Calculations on Hg$_2$S$_2$Te$_3$Zn$_3$ (Imm2) (+2% [100] uniaxial strain) with Stillinger-Weber (force field) yield a frequency of the lowest Γ-point optical mode (negative values denote imaginary frequencies) of 39.06 cm-1.

Calculations on ZrGa2Al (P4/mmm) with hybrid DFT (HSE06) yield a frequency of the lowest Γ-point optical mode (negative values denote imaginary frequencies) of 123.0 cm-1.

With GFN1-xTB (tight binding), we obtain for S$_2$Se$_4$TiZr$_2$ (C2/m) ((010) biaxial strain, ε = +0.75%) (remark: doubtful: it relaxed to a cell whose proportions differ from the given one's by over 8%) a frequency of the lowest Γ-point optical mode (negative values denote imaginary frequencies) of 44.85 cm-1.

Calculations on hcp ruthenium (P6$_3$/mmc) (+1.5% [0001] uniaxial strain) with DFT (r2SCAN) yield a frequency of the lowest Γ-point optical mode (negative values denote imaginary frequencies) of 190.4 cm-1.

With r²SCAN+D3(BJ), we obtain for Hf2GeS4Se2 (Cm) (-1% uniaxial strain along [010]) a frequency of the lowest Γ-point optical mode (negative values denote imaginary frequencies) of 57.59 cm-1.

Calculations on HfV$_4$ (C2/m) (lattice parameters set to HfNb$_4$ values) with MACE-MPA-0 (machine-learned potential) yield a frequency of the lowest Γ-point optical mode (negative values denote imaginary frequencies) of -41.93 cm-1.

With DFT-PBEsol, we obtain for O$_6$Ti$_2$Zr (Cm) (under an applied pressure of 5 GPa) a frequency of the lowest Γ-point optical mode (negative values denote imaginary frequencies) of 117.5 cm-1, an average high-frequency dielectric constant of 5.947 and a n$_∞$ (orientational average) of 2.439.

Calculations on BiO$_2$Sr$_2$ (I4/mmm) with DFT (r2SCAN) yield a frequency of the lowest Γ-point optical mode (negative values denote imaginary frequencies) of 23.82 cm-1.

With DFT-PBEsol, we obtain for barium indate (Ba$_2$In$_2$O$_5$) (Ima2) a frequency of the lowest Γ-point optical mode (negative values denote imaginary frequencies) of 78.24 cm-1.

With PET-OMat-S+D3(BJ) (machine-learned potential), we obtain for Pt$_2$S$_8$Se$_2$Sn$_3$ (P3m1) (-1.5% strain along the [11$\bar{2}$0] axis, no transverse cell relaxation) a frequency of the lowest Γ-point optical mode (negative values denote imaginary frequencies) of 18.22 cm-1.

With DFT (r2SCAN), we obtain for AlB$_3$Ga$_2$N$_2$P$_4$ (Cm) a frequency of the lowest Γ-point optical mode (negative values denote imaginary frequencies) of 100.2 cm-1.

With DFT (r2SCAN), we obtain for silver(II) sulfate (AgSO$_4$) (I$\bar{4}$) a frequency of the lowest Γ-point optical mode (negative values denote imaginary frequencies) of -26.93 cm-1.

Calculations on Al$_3$GaO$_{12}$Sc$_4$ (P$\bar{1}$) with SevenNet-0 (machine-learned potential) yield a frequency of the lowest Γ-point optical mode (negative values denote imaginary frequencies) of 117.2 cm-1.

Calculations on Al$_4$BrI$_3$O$_4$ (Cm) (lattice parameters set to Sc$_4$O$_4$I$_3$Br values) with r²SCAN+D3(BJ) yield a frequency of the lowest Γ-point optical mode (negative values denote imaginary frequencies) of -195.8 cm-1.

With hybrid DFT (HSE06), we obtain for chalcopyrite ZnGeAs2 (I-42d) (-3% uniaxial strain along [100], other dimensions held) a frequency of the lowest Γ-point optical mode (negative values denote imaginary frequencies) of 70.85 cm-1.

Calculations on CdHgS$_5$Zn$_3$ (Imm2) with Stillinger-Weber (force field) yield a frequency of the lowest Γ-point optical mode (negative values denote imaginary frequencies) of 43.53 cm-1.

Calculations on SrCO3 (R3m) (-1% uniaxial strain along [1-100]) with HSE12s yield a frequency of the lowest Γ-point optical mode (negative values denote imaginary frequencies) of 99.78 cm-1.

Calculations on CdPtNiZn (I-4m2) with PET-OMat-S (machine-learned potential) yield a frequency of the lowest Γ-point optical mode (negative values denote imaginary frequencies) of 125.6 cm-1.

With DFT-PBEsol, we obtain for TlGa4AlP6 (P3m1) a frequency of the lowest Γ-point optical mode (negative values denote imaginary frequencies) of 32.95 cm-1.

With DFT (r2SCAN), we obtain for KNaCa2I2Br4 (Amm2) a frequency of the lowest Γ-point optical mode (negative values denote imaginary frequencies) of 34.38 cm-1, an average high-frequency dielectric constant of 3.089 and a n$_∞$ (orientational average) of 1.757.

With SOGGA, we obtain for MnCo (Pmma) a frequency of the lowest Γ-point optical mode (negative values denote imaginary frequencies) of 162.6 cm-1.

Calculations on Al$_2$InN$_4$Y (I$\bar{4}$) (+4.5% biaxial strain parallel to (001), zero out-of-plane strain) with DFT (r2SCAN) yield a frequency of the lowest Γ-point optical mode (negative values denote imaginary frequencies) of 165.5 cm-1.

Calculations on Ba$_2$CaSe$_4$Sr (P2/m) with DFT (r2SCAN) yield a frequency of the lowest Γ-point optical mode (negative values denote imaginary frequencies) of 59.90 cm-1, an average high-frequency dielectric constant of 4.879 and a n$_∞$ (orientational average) of 2.209.

Calculations on AgAlGa$_4$Te$_8$ (P$\bar{4}$2m) with HISS+SOC yield a frequency of the lowest Γ-point optical mode (negative values denote imaginary frequencies) of 37.53 cm-1.